When Li2SiS3 (Cmc21) (at 4 GPa) is calculated with evGW0@PBEsol, the calculated band gap is 4.92 eV.

We ran DFT-PBEsol on Ga3AlNAs3 (Amm2) and found that its calculated band gap is 0.00 eV.

We ran DD-PBE0+SOC on Bi$_2$WO$_6$ (bismuth tungstate) (Aea2) (at 6 GPa) and found that its calculated band gap is 2.98 eV.

When In$_2$Al$_2$PAs$_3$ (P3m1) is calculated with DFT-PBEsol, the calculated band gap is 0.74 eV.